DFT results

Calculations on an In atom (with a share of the trapped electrons; neighbours O at 2.07, 2.09, 2.18 and 2.40 Å; nearest metal In at 2.66 Å; 2.68 Å from the defect) at interstitial H (charge -1; as a hydroxyl; nearest metals Ga at 2.3 Å, Ga at 2.6 Å, In at 2.6 Å, Ga at 2.6 Å and In at 2.7 Å) in amorphous In-Ga oxide (In:Ga = 1:1) with DFT-r2SCAN (remark: a learned potential made the glass; metals trap two of the electrons, and in HSE06 such forms are almost never as stable as charge +1; includes a lasting rearrangement of the glass) yield an excess s-electron population in the atomic sphere over that of the same atom in the absence of the defect of 0.14. Calculations on a Zn atom (with a share of the trapped electrons; neighbours O at 1.90, 1.99 and 2.07 Å; nearest metal Ga at 2.38 Å; 4.61 Å from the defect) at an O vacancy holding one H (charge -1; as H on metal; the missing O was bonded to 2 Ga and 1 Zn; nearest metals Ga at 1.7 Å, Zn at 1.9 Å, Ga at 2.5 Å, Zn at 3.2 Å and Ga at 3.3 Å) in amorphous mixed oxide of indium, gallium and zinc in the atomic proportions 1:3:6 with DFT-r2SCAN (remark: a learned potential made the glass; it may ionize in a larger cell; metals trap two of the electrons, and in HSE06 such forms are almost never as stable as charge +1) yield an excess s-electron population in the atomic sphere over that of the same atom in the absence of the defect of 0.09. Calculations on a Ga atom (with a share of the trapped electrons; neighbours O at 1.89, 1.90 and 1.90 Å; nearest metal Zn at 2.65 Å; 2.68 Å from the defect) at interstitial H (charge -1; as a hydroxyl; nearest metals In at 2.6 Å, In at 2.6 Å, Ga at 2.7 Å, In at 2.7 Å and Ga at 3.0 Å) in amorphous mixed oxide of indium, gallium and zinc in the atomic proportions 3:2:1 with DFT-r2SCAN (remark: a learned potential made the glass; it may ionize in a larger cell; metals trap two of the electrons, and in HSE06 such forms are almost never as stable as charge +1) yield an excess s-electron population in the atomic sphere over that of the same atom in the absence of the defect of 0.13. Calculations on a Ga atom (with a share of the trapped electrons; neighbours O at 1.89, 1.89 and 1.92 Å; nearest metal Ga at 2.45 Å; 2.78 Å from the defect) at interstitial H (charge -1; as a hydroxyl; nearest metals Ga at 2.3 Å, Ga at 2.8 Å, Ga at 2.8 Å, Ga at 2.8 Å and Ga at 3.2 Å) in indium gallium oxide (amorphous, 1 In per 5 Ga) with DFT-r2SCAN (remark: a learned potential made the glass; the structure isn't a minimum in HSE06; metals trap two of the electrons, and in HSE06 such forms are almost never as stable as charge +1) yield an excess s-electron population in the atomic sphere over that of the same atom in the absence of the defect of 0.13.